{"compound": "Ni10Zn8PbBi2", "space_group": "No. 139", "method": "r2SCAN", "shear modulus [GPa]": 34, "Young's modulus [GPa]": 89}
{"compound": "CdZn2BeS4", "space_group": "Pmn21", "method": "r2SCAN", "shear modulus [GPa]": 35, "Young's modulus [GPa]": 91}
{"compound": "hexagonal diiron phosphide", "method": "r2SCAN", "shear modulus [GPa]": 117, "Young's modulus [GPa]": 299}
{"compound": "TlTiTaO6", "space_group": "No. 14", "method": "r2SCAN+U", "shear modulus [GPa]": 63, "Young's modulus [GPa]": 168}
{"compound": "Ti2CuHg", "space_group": "No. 129", "method": "r2SCAN", "shear modulus [GPa]": 50, "Young's modulus [GPa]": 133}
{"compound": "RbGaSe3", "space_group": "No. 148", "method": "r2SCAN+rVV10", "shear modulus [GPa]": 7, "Young's modulus [GPa]": 19}
{"compound": "RbBiS2", "space_group": "No. 166", "method": "r2SCAN+rVV10", "shear modulus [GPa]": 25, "Young's modulus [GPa]": 63}
{"compound": "Ba4CaLaFe6O16", "space_group": "No. 123", "method": "r2SCAN+U", "shear modulus [GPa]": 75, "Young's modulus [GPa]": 192}
{"compound": "IrBe4Al", "space_group": "No. 216", "method": "r2SCAN", "shear modulus [GPa]": 183, "Young's modulus [GPa]": 417}
{"compound": "gadolinium titanium niobate", "space_group": "No. 33", "method": "r2SCAN", "shear modulus [GPa]": 78, "Young's modulus [GPa]": 201}
{"compound": "Ti2W2C3N", "space_group": "No. 194", "method": "r2SCAN", "shear modulus [GPa]": 226, "Young's modulus [GPa]": 554}
{"compound": "Rb3VSe4", "space_group": "Pnma", "method": "r2SCAN+rVV10", "shear modulus [GPa]": 8, "Young's modulus [GPa]": 22}
{"compound": "kesterite Ag2ZnSiS4", "method": "r2SCAN", "shear modulus [GPa]": 19, "Young's modulus [GPa]": 53}
{"compound": "Y7Cu16TiO32", "space_group": "No. 1", "method": "r2SCAN+U", "shear modulus [GPa]": 72, "Young's modulus [GPa]": 190}
{"compound": "HgAl8B14", "space_group": "No. 187", "method": "r2SCAN", "shear modulus [GPa]": 81, "Young's modulus [GPa]": 207}
{"compound": "CsY2Hf3N6", "space_group": "No. 164", "method": "r2SCAN", "shear modulus [GPa]": 94, "Young's modulus [GPa]": 236}
{"compound": "silicon carbide", "space_group": "No. 36", "method": "r2SCAN", "shear modulus [GPa]": 180, "Young's modulus [GPa]": 423, "expt.": "SiC (6H, 15R and 3C mixture): Young's modulus = 452 GPa (ceramic, hot-pressed, mixed polytypes); SiC (phase not stated): shear modulus = 169 GPa (296 K, listed among synthetic fibers)"}
{"compound": "ZrSiP", "space_group": "No. 129", "method": "r2SCAN", "shear modulus [GPa]": 69, "Young's modulus [GPa]": 176}
{"compound": "PbCdI4", "space_group": "I41/a", "method": "r2SCAN+rVV10", "shear modulus [GPa]": 6, "Young's modulus [GPa]": 16}
{"compound": "In2SbSeS", "space_group": "No. 164", "method": "r2SCAN+rVV10", "shear modulus [GPa]": 16, "Young's modulus [GPa]": 39}
{"compound": "calcium magnesium silicide", "space_group": "No. 129", "method": "r2SCAN", "shear modulus [GPa]": 40, "Young's modulus [GPa]": 96}
{"compound": "ScMgPd2", "space_group": "Fm-3m", "method": "r2SCAN", "shear modulus [GPa]": 33, "Young's modulus [GPa]": 90}
{"compound": "LaSc(BO3)2", "space_group": "R-3", "method": "r2SCAN", "shear modulus [GPa]": 51, "Young's modulus [GPa]": 138}
{"compound": "Ba4Zr4O11", "space_group": "P4/mmm", "method": "r2SCAN", "shear modulus [GPa]": 86, "Young's modulus [GPa]": 216}